{"compound": "gas-phase dissociative electron attachment e⁻ + ZnH(tBu) → Zn(tBu) + H⁻", "method": "r2SCAN-D4//ωB97X-D3(BJ)", "remark": "not checked against measurements", "thermochemical threshold energy at 0 K [eV]": 2.39}
{"compound": "isolated Li atom on defective free-standing ML 1H-NbS2 (one V_S, upper S sublayer)", "system": "where it lands from above, in a periodic sheet of 47 atoms", "method": "rev-vdW-DF2", "work function (on the atom's side) [eV]": 5.35}
{"compound": "glassy InGaZnO4", "system": "metal with a share of the trapped electrons at interstitial H (charge -1; with two electrons trapped on metals)", "method": "HSE06 on r2SCAN geometries", "remark": "such values missed their lab check, which had only other elements; a learned potential made the glass; some sites may ionize in a larger cell; some sites aren't minima in HSE06; most sites include a lasting rearrangement of the glass; most sites are probably less stable than at charge +1", "size of the quadrupole coupling C_Q of ¹¹⁵In (mean over 67 sites where that is In) [MHz]": 285, "size of the quadrupole coupling C_Q of ¹¹⁵In (lowest of 67 sites where that is In) [MHz]": 131, "size of the quadrupole coupling C_Q of ¹¹⁵In (highest of 67 sites where that is In) [MHz]": 507, "scatter (1σ) of the size of the quadrupole coupling C_Q of ¹¹⁵In (over 67 sites where that is In) [MHz]": 87, "size of the quadrupole coupling C_Q of ¹¹⁵In (mean over the 3 sites where it's bonded to 2 O) [MHz]": 338, "size of the quadrupole coupling C_Q of ¹¹⁵In (mean over the 18 sites where it's bonded to 3 O) [MHz]": 321}
{"compound": "Ba-doped tetragonal (P42/nmc) Hf0.5Zr0.5O2 with Ba on 6.25% of cation sites and compensating vacancies on 3.12% of O sites", "system": "clamped to the polar phase's (111) plane at +2% biaxial strain, in its own lowest orientation, one quasi-random Hf15Zr15Ba2O62 cell", "method": "r2SCAN+rVV10", "remark": "not checked against measurements; the tetragonal cell is distorted, and is tetragonal only on average", "theoretical band gap (counting any defect levels) [eV]": 4.20}
{"compound": "Mo(C6H6)/Mo(321)", "method": "r2SCAN+rVV10//rev-vdW-DF2", "remark": "the same calculation in rev-vdW-DF2 missed its lab check", "formation energy (against Mo(s), CH4(g) and H2(g)) [eV]": 4.87}
{"compound": "gas-phase dissociative electron attachment e⁻ + nPrCHO → CH2CH2CHO + CH3⁻", "system": "parent molecule: butanal", "method": "ωB97M-V//ωB97X-D3(BJ)", "remark": "not checked against measurements", "thermochemical threshold energy at 0 K [eV]": 3.73}
{"compound": "thallium monotelluride", "space_group": "I4/mcm", "system": "r2SCAN structure", "method": "LAK + Boltzmann transport with a constant mean free path", "remark": "not checked against measurements; without dispersion, so weakly bound layers or chains may lie too far apart", "transverse orbital magnetoresistance Δρ/ρ (averaged over three axes, with field times mean free path at 100 T nm) [%]": 3.4, "transverse orbital magnetoresistance Δρ/ρ (averaged over three axes, with field times mean free path at 1000 T nm) [%]": 52, "longitudinal orbital magnetoresistance Δρ/ρ (averaged over three axes, with field times mean free path at 100 T nm) [%]": 1.7, "longitudinal orbital magnetoresistance Δρ/ρ (averaged over three axes, with field times mean free path at 1000 T nm) [%]": 13}
{"compound": "germanium", "system": "chromium substitutional (CrGe), in its lowest form at each charge", "method": "HSE06", "change in formation energy at a hydrostatic volume change of -1.5% (charge -1, Fermi level at the valence band top) [meV]": 28, "change in formation energy at a hydrostatic volume change of +1.5% (charge -1, Fermi level at the valence band top) [meV]": -30, "change in formation energy at -2% biaxial strain in the (001) plane in the most favourable orientation (charge -1, Fermi level at the valence band top) [meV]": -221, "change in formation energy at +2% biaxial strain in the (001) plane in the most favourable orientation (charge -1, Fermi level at the valence band top) [meV]": -326, "change in formation energy at -1% strain under uniaxial stress along [110] in the most favourable orientation (charge -1, Fermi level at the valence band top) [meV]": -87, "change in formation energy at +1% strain under uniaxial stress along [110] in the most favourable orientation (charge -1, Fermi level at the valence band top) [meV]": -124}
{"compound": "diamond cubic Si", "space_group": "Fd-3m", "system": "Sn on Si's site next to interstitial N, charge +1", "method": "r²SCAN", "remark": "such values missed their lab check; one k-point can split like atoms by about 0.3 eV; the frozen core may make Si's shifts 10 to 20% too large", "initial-state Si 2p binding-energy shift from the perfect crystal (one atom 4.1 Å from the defect's centre) [eV]": 0.49, "initial-state Si 2p binding-energy shift from the perfect crystal (mean over 2 atoms 4.2 Å from the defect's centre) [eV]": 0.36, "initial-state Si 2p binding-energy shift from the perfect crystal (mean over 2 atoms 4.5 Å from the defect's centre) [eV]": 0.21, "initial-state Si 2p binding-energy shift from the perfect crystal (mean over 2 atoms 4.7 Å from the defect's centre) [eV]": 0.08, "initial-state Si 2p binding-energy shift from the perfect crystal (one atom 5.4 Å from the defect's centre) [eV]": 0.40, "initial-state Si 2p binding-energy shift from the perfect crystal (one atom 6.0 Å from the defect's centre) [eV]": 0.34}
{"compound": "magnesium oxide", "system": "hydrogen-hydrogen pair (H(i)–H(i)), in its lowest form at each charge", "method": "DD-r2SCAN", "remark": "the pair may not be bound; not checked against measurements", "relaxation volume (charge -2, Fermi level at the valence band top) [Å³]": 23.0, "relaxation volume (charge -2, Fermi level at the conduction band bottom) [Å³]": 2.3, "slope of the formation energy with tensile biaxial strain in the (001) plane (charge -2, Fermi level at the valence band top, minimum over orientations) [meV/%]": -433, "slope of the formation energy with tensile biaxial strain in the (001) plane (charge -2, Fermi level at the valence band top, maximum over orientations) [meV/%]": -330, "slope of the formation energy with tensile strain under uniaxial stress along [110] (charge -2, Fermi level at the valence band top, minimum over orientations) [meV/%]": -206, "slope of the formation energy with tensile strain under uniaxial stress along [110] (charge -2, Fermi level at the valence band top, maximum over orientations) [meV/%]": -155}
{"compound": "the reaction Ir(CH2CHCH2)3* + O* → Ir(CH2CHCH2)2(CH2CHCH)* + OH* on Ir(211)", "method": "harmonic transition-state theory on r2SCAN+rVV10//rev-vdW-DF2", "remark": "the same calculation in rev-vdW-DF2 missed its lab check on barriers", "log10 of the forward rate constant in s⁻¹ (200 °C, per site at unit coverages)": -9.7, "log10 of the forward rate constant in s⁻¹ (300 °C, per site at unit coverages)": -5.9, "log10 of the forward rate constant in s⁻¹ (400 °C, per site at unit coverages)": -3.2, "log10 of the backward rate constant in s⁻¹ (300 °C, per site at unit coverages)": -10.6}
{"compound": "O-site F dopant in a-In2O3", "system": "at an O site originally bonded to In at 2.09 Å, In at 2.14 Å, In at 2.17 Å, Fermi level at the conduction band minimum, against ½F2 and ½O2", "method": "HSE06", "remark": "a learned potential made the glass; not checked against measurements; one site in one model", "formation energy (charge +1) [eV]": -1.95}
{"compound": "Dy-doped layered hexagonal AlN (33.3% of cation sites, layers held flat)", "system": "stress-free, one quasi-random Al32Dy16N48 cell", "method": "r2SCAN+rVV10", "remark": "not checked against measurements", "energy relative to the wurtzite phase [meV per formula unit]": 225.8}
{"compound": "a stack of pseudomorphic Si on Si0.75Ge0.25(001)", "system": "interface 1", "method": "TASK", "remark": "not checked against measurements", "conduction band offset (CBM of Si less that of Si0.75Ge0.25) [eV]": -0.23}
{"compound": "GaN(0001), with OH on three in four of the top Ga atoms and H2O on the rest", "system": "reaction O-H* + MoO2Cl2 → O-MoO2Cl* + HCl (first ligand exchange), 1.05 nm² cell", "method": "transition-state theory on rev-vdW-DF2//r2SCAN+rVV10", "remark": "r2SCAN+rVV10 missed its lab check on barriers; a higher saddle may lie on the way; a lower path may exist; other bonds change too; the polar slab has an unscreened field", "log10 of the rate of crossing the barrier in s⁻¹ (from the gas at 1 Torr, per free site, 100 °C)": -8.1, "log10 of the rate of crossing the barrier in s⁻¹ (from the gas at 1 Torr, per free site, 200 °C)": -6.5, "log10 of the rate of crossing the barrier in s⁻¹ (from the gas at 1 Torr, per free site, 300 °C)": -5.4, "log10 of the rate of crossing the barrier in s⁻¹ (from the gas at 1 Torr, per free site, 400 °C)": -4.6, "log10 of the rate constant of crossing the barrier in s⁻¹ (from the adsorbed state, 100 °C)": -6.4, "log10 of the rate constant of crossing the barrier in s⁻¹ (from the adsorbed state, 200 °C)": -2.2}
{"compound": "added Ge atom in a-Al2O3", "system": "charge +2, Fermi level at mid-gap, mean over cells' lowest sites", "method": "r2SCAN+rVV10 on r2SCAN geometries", "remark": "not checked against measurements; a learned potential made the glass", "solution energy (against bulk Ge) [eV]": 1.27, "solution energy (against a free Ge atom) [eV]": -2.79}